DFT results

formula  symmetry  system  theory  remark  surface energy [J/m²]
SrSbO2Cl  P21/m  (010) surface, 8.3 Å film  SCAN+rVV10  doubtful: it includes the strain energy of another functional's geometry  0.5
InPtSr(001) surface  P213, No. 198  10.5 Å thick film  vdW-DF3-opt1  doubtful: it includes the strain energy of another functional's geometry  0.8
Sc2Sr2O5(010) surface  C2/m, No. 12  6.2 Å thick film  SevenNet-0 (machine-learned potential)  -  0.9
AuPt4(110) surface  I4/m, No. 87  13.3 Å thick film  r²SCAN+SOC  doubtful: it includes the strain energy of another functional's geometry  2.1
YB2C(010) surface  Pbam, No. 55  6.8 Å thick film  PBEsol  -  2.7
MgCaS2(001) surface  Cmcm, No. 63  10.9 Å thick film  HSE06  -  0.3
Cu3Ni(110) surface  P4/mmm, No. 123  7.1 Å thick film  PBEsol  -  2.1
Zn2Cd3MgS6(10-10) surface  P31m, No. 157  17.9 Å thick film  MACE-MPA-0+D3(BJ) (machine-learned potential)  -  0.5